Computed values

Calculations on the (11-20) surface of CoCu2Al3 [P3m1] (5.4 Å film) with r2SCAN+rVV10 yield a DOS near EF (about ±0.2 eV) of 0.385 states/eV per atom, a spin polarisation near the Fermi level of -9.76 % and a highest spin magnetic moment among all atomic sites of 1.742 μ_B.

Calculations on the (1 0 0) surface plane of tetragonal ScPd2Cu [I4/mmm] (thickness t = 4.0 Å) with HSE06 yield a DOS near EF (about ±0.2 eV) of 0.407 states/eV per atom.

With MS0, we obtain for tetragonal Ti4MoIr5 [P4/mmm] a DOS near EF (about ±0.2 eV) of 0.722 states/eV per atom.

With HSE06, we obtain for a sheet of NbCrS5 [P21/m] (2 layers) a DOS near EF (about ±0.2 eV) of 0.178 states/eV per atom, a spin polarisation near the Fermi level of 43.38 % and a highest spin magnetic moment among all atomic sites of 2.860 μ_B.

Calculations on orthorhombic Mg2Rh3In [Cmmm] with PBEsol yield a DOS near EF (about ±0.2 eV) of 0.405 states/eV per atom, a GH of 74.73 GPa, an isotropic Young's modulus in the Voigt–Reuss–Hill (VRH) scheme of 191.2 GPa, a Poisson's ratio from the Hill-averaged bulk and shear moduli of 0.279, a longitudinal wave velocity of the polycrystalline aggregate of 5.325 km s⁻¹ and an isotropic aggregate VS of 2.946 km s⁻¹.

With HSE06, we obtain for the (100) surface of Ti4CrGa3 [I4/mmm] (10.7 Å film) a DOS near EF (about ±0.2 eV) of 0.477 states/eV per atom.

With r2SCAN+SOC, we obtain for the (1 0 0) surface plane of orthorhombic TiWSi [Pnma] (thickness t = 10.0 Å) a DOS near EF (about ±0.2 eV) of 0.662 states/eV per atom.

Calculations on the (1 1 1) surface plane of L12 CrPt3 (thickness t = 8.9 Å) with HSE06 (remark: doubtful) yield a DOS near EF (about ±0.2 eV) of 0.666 states/eV per atom.

Calculations on triclinic PdAg2GaF6 [P-1] with LDA yield a DOS near EF (about ±0.2 eV) of 0.476 states/eV per atom.

Calculations on the (0 1 0) surface plane of monoclinic Sc6Sb5Te [C2/m] (thickness t = 6.2 Å) with r²SCAN yield a DOS near EF (about ±0.2 eV) of 0.546 states/eV per atom.

With optPBE-vdW, we obtain for the (0 1 0) surface plane of monoclinic AgTeSe4 [P2/c] (thickness t = 7.9 Å) a DOS near EF (about ±0.2 eV) of 0.424 states/eV per atom.

With r2SCAN+SOC, we obtain for the (110) surface of Sc2ZrPd [P4/mmm] (4.6 Å film) a DOS near EF (about ±0.2 eV) of 1.196 states/eV per atom.

Calculations on the (1 0 0) surface plane of tetragonal Ta4N5 [I4/m] (thickness t = 13.6 Å) with HSE06 yield a DOS near EF (about ±0.2 eV) of 0.210 states/eV per atom.

With HISS, we obtain for the (0 0 1) surface plane of orthorhombic Co3Si [Cmcm] (thickness t = 7.3 Å) (remark: doubtful: the cells may be in different spin or electronic states, so their differences needn't come from the stated change) a DOS near EF (about ±0.2 eV) of 0.138 states/eV per atom, a spin polarisation near the Fermi level of 71.12 % and a highest spin magnetic moment among all atomic sites of 1.802 μ_B.

With r²SCAN, we obtain for hexagonal CoNiAs [P-62m] a DOS near EF (about ±0.2 eV) of 0.635 states/eV per atom.

Calculations on the (11-20) surface plane of rhombohedral Sc4PtCu2Al [R-3m] (thickness t = 6.9 Å) with PBEsol yield a DOS near EF (about ±0.2 eV) of 0.933 states/eV per atom.

Calculations on the (0 0 1) surface plane of tetragonal CoSn4 [I41/acd] (thickness t = 17.3 Å) with r2SCAN+rVV10 (remark: doubtful) yield a DOS near EF (about ±0.2 eV) of 0.474 states/eV per atom.

With r²SCAN, we obtain for tetragonal CaCo2B2N [I4/mmm] a DOS near EF (about ±0.2 eV) of 0.477 states/eV per atom, a spin polarisation near the Fermi level of -67.98 % and a highest spin magnetic moment among all atomic sites of 0.645 μ_B.

With r²SCAN, we obtain for the (0 0 1) surface plane of orthorhombic Pd8InSn2 [Immm] (thickness t = 12.1 Å) a DOS near EF (about ±0.2 eV) of 0.353 states/eV per atom.

With PBEsol, we obtain for hexagonal Ti2PtNiAl2 [P-6m2] a DOS near EF (about ±0.2 eV) of 0.760 states/eV per atom.

Calculations on rhombohedral Hf2ZrVN4 [R3m] with HSE06 yield a DOS near EF (about ±0.2 eV) of 0.351 states/eV per atom.

With r²SCAN, we obtain for the (1 1 0) surface plane of tetragonal Ti2PdCu2 [P4/nmm] (thickness t = 9.0 Å) a DOS near EF (about ±0.2 eV) of 0.649 states/eV per atom.

Calculations on the (001) surface of Pd4Cu3In2 [C2/m] (15.9 Å film) with PBEsol yield a DOS near EF (about ±0.2 eV) of 0.339 states/eV per atom.

With HSE06, we obtain for the (11-20) surface plane of trigonal LaZrNi2Ge2 [P-3m1] (thickness t = 4.2 Å) a DOS near EF (about ±0.2 eV) of 0.689 states/eV per atom.